{"compound": "bare anatase TiO₂(101) slab", "system": "ordered monolayer of the phosphonic acid C4H11O3P (R-PO(OH)2 → RPO3H* + H*, R = butyl, H* on a surface anion)", "method": "BEEF-vdW on rev-vdW-DF2 geometries", "remark": "not checked against measurements; a small difference, which magnifies errors; at one density or more, protons moved, so the layer isn't quite the equation's product", "reaction energy per added molecule (on going from 3.45 to 5.17 per nm², negative if favourable) [eV]": -0.7}
{"compound": "amorphous HfO₂ surface bearing 6.7 OH groups per nm²", "system": "inhibitor layer of HCOOH (bound by HCOOH + OH* → CHO2* + H2O), 1.19 nm² of surface per supercell", "method": "ωB97M-V//r²SCAN+rVV10", "remark": "r2SCAN+rVV10 missed its lab check on layers' densities and losses; one patch of a glass that a learned potential made", "reaction energy per added molecule (from 0 to 0.8 per nm²) [eV]": -0.58, "reaction energy per added molecule (from 0.8 to 1.7 per nm²) [eV]": -0.56, "reaction energy per added molecule (from 1.7 to 2.5 per nm²) [eV]": -0.73, "reaction energy per added molecule (from 2.5 to 3.3 per nm²) [eV]": -0.33, "reaction energy per added molecule (from 3.3 to 4.2 per nm²) [eV]": -0.73, "reaction energy per added molecule (from 4.2 to 5 per nm²) [eV]": -0.17}
{"compound": "amorphous Al₂O₃ surface bearing 7.2 OH groups per nm²", "system": "inhibitor layer of butylamine (bound by BuNH2 + OH* → C4H10N* + H2O), 1.11 nm² of surface per supercell", "method": "HSE06-D3(BJ)//r²SCAN+rVV10", "remark": "r2SCAN+rVV10 missed its lab check on layers' densities and losses; one patch of a glass that a learned potential made; some protons have moved; the slab has a lower form", "reaction energy per added molecule (from 0 to 0.9 per nm²) [eV]": -0.05, "reaction energy per added molecule (from 0.9 to 1.8 per nm²) [eV]": -0.51, "reaction energy per added molecule (from 1.8 to 2.7 per nm²) [eV]": 0.14}
{"compound": "bare (100) face of TiN", "system": "inhibitor layer of acetic acid (bound by AcOH → C2H3O2* + ½ H2), 1.78 nm² of surface per supercell", "method": "r²SCAN+rVV10", "remark": "this method missed its lab check on layers' densities and losses", "reaction energy per added molecule (from 3.9 to 4.5 per nm²) [eV]": -2.52, "reaction energy per added molecule (from 4.5 to 5 per nm²) [eV]": -2.56, "reaction energy per added molecule (from 5 to 5.6 per nm²) [eV]": -2.50, "reaction energy per added molecule (from 5.6 to 6.2 per nm²) [eV]": 0.42}
{"compound": "amorphous SiO₂ surface bearing 4.1 OH groups per nm²", "system": "inhibitor layer of p-toluidine (bound by toluidine + OH* → C7H8N* + H2O), 1.45 nm² of surface per supercell", "method": "rev-vdW-DF2//r²SCAN+rVV10", "remark": "r2SCAN+rVV10 missed its lab check on layers' densities and losses; one patch of a glass that a learned potential made; the slab has a lower form; this layer may not form", "reaction energy per added molecule (from 0 to 0.7 per nm²) [eV]": 0.05, "reaction energy per added molecule (from 0.7 to 1.4 per nm²) [eV]": 0.14, "reaction energy per added molecule (from 1.4 to 2.1 per nm²) [eV]": 0.13, "reaction energy per added molecule (from 2.1 to 2.8 per nm²) [eV]": 0.21}
{"compound": "bare Ru(0001) substrate", "system": "ordered monolayer of the carboxylic acid C13H26O2 (R-COOH → RCOO* + ½ H2, R = dodecyl)", "method": "BEEF-vdW on rev-vdW-DF2 geometries", "remark": "not checked against measurements; a small difference, which magnifies errors", "reaction energy per added molecule (on going from 3.97 to 4.54 per nm², negative if favourable) [eV]": -1.6, "reaction energy per added molecule (on going from 4.54 to 5.29 per nm², negative if favourable) [eV]": -2.3}
{"compound": "bare W(110) substrate", "system": "ordered monolayer of the amine C4H11N (R-NH2 → RNH2*, R = butyl)", "method": "r²SCAN+rVV10 on rev-vdW-DF2 geometries", "remark": "not checked against measurements; a small difference, which magnifies errors", "reaction energy per added molecule (on going from 3.54 to 4.04 per nm², negative if favourable) [eV]": -0.9, "reaction energy per added molecule (on going from 4.04 to 4.72 per nm², negative if favourable) [eV]": -1.1}
{"compound": "bare Cu(111)", "system": "ordered monolayer of the phosphonic acid C12H27O3P (R-PO(OH)2 → RPO3H* + ½ H2, R = dodecyl)", "method": "rev-vdW-DF2", "remark": "not checked against measurements; a small difference, which magnifies errors", "reaction energy per added molecule (on going from 3.64 to 4.55 per nm², negative if favourable) [eV]": -2.3, "reaction energy per added molecule (on going from 4.55 to 5.21 per nm², negative if favourable) [eV]": -2.2}
{"compound": "bare Mo(110) substrate", "system": "ordered monolayer of the amine C4H11N (R-NH2 → RNH2*, R = butyl)", "method": "r²SCAN+rVV10 on rev-vdW-DF2 geometries", "remark": "not checked against measurements; a small difference, which magnifies errors", "reaction energy per added molecule (on going from 3.58 to 4.09 per nm², negative if favourable) [eV]": -0.6, "reaction energy per added molecule (on going from 4.09 to 4.77 per nm², negative if favourable) [eV]": -1.3}
{"compound": "a-Si₃N₄ with 4.3 F/nm² and 4.3 NH/nm²", "system": "inhibitor layer of aniline (bound by aniline → C6H6N* + H*, opening a bond of the surface), 1.16 nm² of surface per supercell", "method": "ωB97M-V//r²SCAN+rVV10", "remark": "r2SCAN+rVV10 missed its lab check on layers' densities and losses; one patch of a glass that a learned potential made; the slab has a lower form; this layer may not form", "reaction energy per added molecule (from 0 to 0.9 per nm²) [eV]": -1.62, "reaction energy per added molecule (from 0.9 to 1.7 per nm²) [eV]": -1.33, "reaction energy per added molecule (from 1.7 to 2.6 per nm²) [eV]": -1.32, "reaction energy per added molecule (from 2.6 to 3.4 per nm²) [eV]": -1.01, "reaction energy per added molecule (from 3.4 to 4.3 per nm²) [eV]": -0.61}
{"compound": "bare Co(0001)", "system": "ordered monolayer of the amine C18H39N (R-NH2 → RNH2*, R = octadecyl)", "method": "BEEF-vdW on rev-vdW-DF2 geometries", "remark": "not checked against measurements; a small difference, which magnifies errors", "reaction energy per added molecule (on going from 3.81 to 4.76 per nm², negative if favourable) [eV]": -2.9, "reaction energy per added molecule (on going from 4.76 to 5.44 per nm², negative if favourable) [eV]": -1.2}
{"compound": "bare Ag(111) substrate", "system": "ordered monolayer of the phosphonic acid C4H11O3P (R-PO(OH)2 → RPO3H* + ½ H2, R = butyl)", "method": "optB88-vdW on rev-vdW-DF2 geometries", "remark": "not checked against measurements; a small difference, which magnifies errors", "reaction energy per added molecule (on going from 3.47 to 3.97 per nm², negative if favourable) [eV]": -2.1, "reaction energy per added molecule (on going from 3.97 to 4.63 per nm², negative if favourable) [eV]": -1.1}
{"compound": "hydroxylated m-ZrO₂(-111) with 4.5 bridging OH/nm²", "system": "inhibitor layer of pyridine (bound by pyridine → pyridine*), 1.33 nm² of surface per supercell", "method": "rev-vdW-DF2//r²SCAN+rVV10", "remark": "r2SCAN+rVV10 missed its lab check on layers' densities and losses; this layer may not form", "reaction energy per added molecule (from 0 to 0.8 per nm²) [eV]": -1.05, "reaction energy per added molecule (from 0.8 to 1.5 per nm²) [eV]": -1.13, "reaction energy per added molecule (from 1.5 to 2.3 per nm²) [eV]": -1.07, "reaction energy per added molecule (from 2.3 to 3 per nm²) [eV]": -1.11, "reaction energy per added molecule (from 3 to 3.8 per nm²) [eV]": -0.89, "reaction energy per added molecule (from 3.8 to 4.5 per nm²) [eV]": -0.49}
{"compound": "hexagonal-phase La₂O₃(0001) hydroxylated to 10.0 OH groups/nm²", "system": "inhibitor layer of butanethiol (bound by BuSH + OH* → C4H9S* + H2O), 1.20 nm² of surface per supercell", "method": "optB88-vdW//r²SCAN+rVV10", "remark": "r2SCAN+rVV10 missed its lab check on layers' densities and losses; the slab has a lower form", "reaction energy per added molecule (from 0 to 0.8 per nm²) [eV]": -0.43, "reaction energy per added molecule (from 0.8 to 1.7 per nm²) [eV]": -0.30, "reaction energy per added molecule (from 1.7 to 2.5 per nm²) [eV]": -0.24, "reaction energy per added molecule (from 2.5 to 3.3 per nm²) [eV]": -0.23, "reaction energy per added molecule (from 3.3 to 4.2 per nm²) [eV]": -0.03, "reaction energy per added molecule (from 4.2 to 5 per nm²) [eV]": -0.02}
{"compound": "bare rutile SnO2(110)", "system": "ordered monolayer of the thiol C8H18S (R-SH → RS* + H*, R = octyl, H* on a surface anion)", "method": "r²SCAN+rVV10 on rev-vdW-DF2 geometries", "remark": "not checked against measurements; sensitive to the slab's thickness; a small difference, which magnifies errors; at one density or more, the slab's gap closes, so charge may pass between its sides", "reaction energy per added molecule (on going from 3.11 to 4.66 per nm², negative if favourable) [eV]": -0.7}
{"compound": "bare Au(111) substrate", "system": "ordered monolayer of the phosphonic acid C6H7O3P (R-PO(OH)2 → RPO3H* + ½ H2, R = phenyl)", "method": "r²SCAN+rVV10 on rev-vdW-DF2 geometries", "remark": "not checked against measurements; without the herringbone reconstruction; a small difference, which magnifies errors", "reaction energy per added molecule (on going from 3.43 to 3.92 per nm², negative if favourable) [eV]": -1.8, "reaction energy per added molecule (on going from 3.92 to 4.58 per nm², negative if favourable) [eV]": -1.9}